Simulation summary

Task: estimate the r2SCAN meta-GGA result for Ba2Pt3 (C2/c).
Answer: density of states within about 0.4 eV of the Fermi energy 0.343 states/eV per atom

Task: estimate the MACE-MPA-0 (machine-learned potential) result for Sn3Si3Ge8 (Cm).
Answer: E_mix (ref. Sn3Ge4 and Si3Ge4, both C2/m) 23.32 meV/atom

Q: What does DFT (PBEsol) give for In3AlSb4 (C2/m)?
A: The E_form is 0.01 eV atom⁻¹.

Task: estimate the DFT-LDA result for the (110) surface of InBN2 (I-42d) (6.3 Å film).
Answer: E_vac − E_VBM 5.19 eV

Q: What does r2SCAN meta-GGA give for KNaO (P3m1) (remark: doubtful: it relaxed to a cell whose proportions differ from the given one's by over 8%)?
A: The mean atomic volume is 18.4 Å³/atom.

Task: estimate the vdW-DF3-opt2 result for a Sb-on-Bi substitution in cubic potassium bismuthide (1 in every 8 substituted) (remark: doubtful: it includes the strain energy of another functional's geometry).
Answer: substitution energy E_sub -0.13 eV

Task: estimate the HSE06 hybrid DFT result for Al2TeSe4 (I4/m).
Answer: cell length a 7.693 Å, lattice parameter c 6.368 Å, density 4.384 g/cm^3, ⟨d_NN⟩ 2.467 Å and average distance from Al to its 4 nearest neighbors 2.409 Å

Q: What does OFR2 give for a thin film exposing the (111) face of PdIn2 (thickness ≈ 7 Å, Al substituted for the outermost In)?
A: The calculated energy gap is 0.00 eV.

Task: estimate the DFT-LDA result for SnSi5C2 (Pmm2) (remark: doubtful: it includes the strain energy of another functional's geometry).
Answer: E_form 0.45 eV atom⁻¹

Q: What does HSE06 hybrid DFT give for neutral S on the Se site (site 3 of 5) in Pb5SnSSe5 (P1) (36-atom supercell, referenced to the pure elements)?
A: The defect formation energy is 0.10 eV.

Task: estimate the r²SCAN50 result for K2AgAuZrS4 (C222).
Answer: calculated energy gap 4.88 eV

Task: estimate the rVV10 result for a vanadium-on-Hf substitution (site 1 of 2) in Hf3SnS8 (P2/m) (1 in every 6 substituted).
Answer: substitution energy E_sub 2.60 eV